Computed values

compound  symmetry  system  method  remark  result
rock-salt titanium(III) nitride  -  -  HSE12s  -  density of states within about 0.4 eV of the Fermi level 0.323 states/eV per atom
orthorhombic GaAl5PAs5  Pmm2, orthorhombic  Ge at the P position, site fraction 1/4  r2SCAN+rVV10  -  substitution energy 2.1 eV
MgCd2SSe2  Cmc21  (010) surface, 10.9 Å film  HSE06 hybrid DFT  -  mean distance to the nearest neighbour 2.499 Å; distance between the film's outermost nuclei 8.975 Å; shortest distance between two atoms 2.329 Å
tetragonal K5PdO2I  P4/mmm, tetragonal  neutral O vacancy, 36-site supercell, all Δμ = 0 relative to the elemental phases  HSE06 hybrid DFT  -  formation energy 4.0 eV
HgI2 (mercury diiodide)  -  Cd at the Hg position in a sheet, site fraction 1/8  BEEF-vdW  -  ionization energy 6.7 eV
Li3UO4  I4/mmm  (100) surface, 11.1 Å film  DFT (PBEsol)  -  mean distance to the nearest neighbour 2.057 Å; distance between the film's outermost nuclei 8.922 Å; shortest distance between two atoms 1.972 Å
tetragonal La2Ni3CuAs4  P-4m2, tetragonal  Pt at the Cu position, site fraction 1/4  optB88-vdW  doubtful: it includes the strain energy of another functional's geometry  substitution energy -0.4 eV
rhombohedral MgSnIn4Se8  R3m, rhombohedral  neutral In vacancy (6-fold site), 28-site supercell, all Δμ = 0 relative to the elemental phases  PET-OMAD-S (machine-learned potential)  -  formation energy 1.7 eV
2H-barium nickel trioxide  P6_3/mmc, hexagonal  -  PBEsol+DMFT  -  largest lasting moment of a d shell in the paramagnet 0.050 μB; largest instantaneous moment of a d shell 1.181 μB
tetragonal Ir4CoAl5  P4/mmm, tetragonal  -  PBEsol+DMFT  -  largest lasting moment of a d shell in the paramagnet 0.288 μB; largest instantaneous moment of a d shell 1.353 μB
Heusler ZrCu2In  -  -  r2SCAN+SOC  -  formation energy -0.3 eV/atom
tetragonal Sc2FeIn  P4/mmm, tetragonal  -  TASK  -  density of states within about 0.2 eV of the Fermi level 0.289 states/eV per atom; mean Fermi velocity 5.514 10⁵ m/s
tetragonal BaAu2InBi  I-4m2, tetragonal  -  r2SCAN meta-GGA  -  density of states within about 0.2 eV of the Fermi level 0.479 states/eV per atom
tetragonal CaCuAl  I4/mmm, tetragonal  -  optB88-vdW  -  density of states within about 0.2 eV of the Fermi level 0.350 states/eV per atom
Fe2Pt5Ni7  P4/mmm  Zn substituting for Ni (site 3 of 4), 14.3% Zn  DFT-LDA  -  density of states within about 0.4 eV of the Fermi level 1.293 states/eV per atom; spin polarisation near the Fermi level -33.96 %; net spin moment of the cell 10.1 μB; largest spin moment on one atom 2.712 μB
HfTiV2Se8  -  sheet  DFT-LDA  -  work function 5.5 eV
CsRbAuCl  R3m  Ba substituting for Rb, 1 in 7  r2SCAN meta-GGA  -  lattice constant a 4.828 Å; lattice constant c 24.83 Å; mean distance from the doped site to its 6 nearest neighbours 3.190 Å; change in volume per atom -0.876 %
tetragonal BaPd2Sn2 (100)  P4/nmm, tetragonal  7.1 Å thick layer  HSE06 hybrid DFT  -  density of states within about 0.2 eV of the Fermi level 0.596 states/eV per atom
monoclinic WMoS2Te2  P2/m, monoclinic  -  SCAN+rVV10  -  hole mass (harmonic mean over directions) 0.942 m_e
In3Sb2  P-3m1  (10-10) surface, 17.0 Å film  DFT-LDA  -  density of states within about 0.2 eV of the Fermi level 0.255 states/eV per atom
tetragonal Mn3Co (110)  P4/mmm, tetragonal  3.9 Å thick layer  DFT (PBEsol)  doubtful  surface energy 2.6 J/m2
La3Ru2Cu4  C2/m  (010) surface, 4.2 Å film  vdW-DF3-opt2  doubtful: it includes the strain energy of another functional's geometry  surface energy 1.2 J/m2
tetragonal Mg2ZrTiO6  P4mm, tetragonal  In at the Ti position, site fraction 1/4  r2SCAN meta-GGA  -  substitution energy 7.5 eV
hexagonal HfCu2Al (10-10)  P6_3/mmc, hexagonal  3.6 Å thick layer  HSE06 hybrid DFT  -  calculated band gap 0.0 eV